reaction HCOOH* → HCO* + OH* on Rh(211) precovered with 1.7 hfac per nm², 1.78 nm² cell, hfac: hexafluoroacetylacetonate by RPBE//rev-vdW-DF2 (remark: the layer has a lower arrangement that the search missed; the search may have missed a lower arrangement of the layer; any barrier to entering the layer is left out) => transition-state level on the energy profile, with the gas-phase reactant as zero 0.67 eV
dissociation of adsorbed HCOOH into adsorbed HCOO and H on C$_2$H$_5$-precovered Ru(0001) (4.9 C$_2$H$_5$ per nm²), surface cell area 1.02 nm² by RPBE//rev-vdW-DF2 (remark: the layer has a lower arrangement that the search missed; the search may have missed a lower arrangement of the layer; any barrier to entering the layer is left out) => transition-state level on the energy profile, with the gas-phase reactant as zero 0.85 eV
CH$_3$CH(CH$_3$)OH(ads) → CH$_3$CH(CH$_2$)OH(ads) + H(ads) on acetylacetonate-covered Mo(110) (2.3 ligands/nm²), 1.75 nm² cell, acac: acetylacetonate by RPBE//rev-vdW-DF2 (remark: the layer has a lower arrangement that the search missed; any barrier to entering the layer is left out) => transition-state level on the energy profile, with the gas-phase reactant as zero 1.79 eV